Computed values

monoclinic HfO2 (P21/c), C on O's site next to Ca on Hf's site
functional: HSE
E_bind (> 0 is attractive) for (C(O)–Ca(Hf))⁺² formed from C(O)⁺⁴ + Ca(Hf)⁻²: 2.56 eV
E_bind (> 0 is attractive) for (C(O)–Ca(Hf))⁰ formed from C(O)⁺² + Ca(Hf)⁻²: 1.68 eV
E_bind (> 0 is attractive) for (C(O)–Ca(Hf))⁻¹ formed from C(O)⁺¹ + Ca(Hf)⁻²: 1.02 eV
E_bind (> 0 is attractive) for (C(O)–Ca(Hf))⁻³ formed from C(O)⁻¹ + Ca(Hf)⁻²: -0.54 eV
E_bind (> 0 is attractive) for (C(O)–Ca(Hf))⁻⁴ formed from C(O)⁻² + Ca(Hf)⁻²: -1.66 eV